At the GGA-PBEsol level, InZnHf<sub>4</sub>C<sub>2</sub> [P-6m2] shows an electronic density of states near the Fermi level (within about 0.2 eV) of 0.548 states/eV per atom, a Hill shear modulus of 74.33 GPa, a polycrystalline Young's modulus (Hill) of 188.5 GPa, a single-crystal elastic constant C11 of 281.7 GPa, a single-crystal elastic constant C12 of 84.49 GPa and a single-crystal elastic constant C13 of 65.21 GPa.